First-principles data

crystal; space group; functional; volume [Å³ per atom]
Fr₄Mg₂Se₃O; Cm; GGA-PBEsol; 34.4
CuB₂GeO₆; R-3; GGA-PBEsol; 8.7